First-principles data

With SCAN, we obtain for W5Ge3Si7 (Fmm2) a density of electronic states g(E) within roughly 0.4 eV on either side of the Fermi level of 0.138 states/eV per atom.

With DFT (PBEsol), we obtain for Ir3Nb4P8 (#115) a density of electronic states g(E) within roughly 0.4 eV on either side of the Fermi level of 0.444 states/eV per atom.

Calculations on Al6InN5As2 (#44) with optB88-vdW yield a density of electronic states g(E) within roughly 0.4 eV on either side of the Fermi level of 0.169 states/eV per atom.

With WC, we obtain for Nb2TaN3 (#11) a density of electronic states g(E) within roughly 0.4 eV on either side of the Fermi level of 0.412 states/eV per atom.

Calculations on Pb2CGe (P3m1) with SCAN yield a density of electronic states g(E) within roughly 0.4 eV on either side of the Fermi level of 0.293 states/eV per atom.

Calculations on Ga2PI (#156) with DFT-LDA (remark: doubtful) yield a density of electronic states g(E) within roughly 0.4 eV on either side of the Fermi level of 0.040 states/eV per atom.

With r²SCAN+rVV10, we obtain for IrRuO4 (#113) ((110) in-plane biaxial strain of -1.5%) a density of electronic states g(E) within roughly 0.4 eV on either side of the Fermi level of 0.450 states/eV per atom.

Calculations on cobalt diarsenide (CoAs2) (#205) with DFT (PBEsol) yield a density of electronic states g(E) within roughly 0.4 eV on either side of the Fermi level of 0.816 states/eV per atom and a ΔE relative to P21/c of 193.8 meV per atom.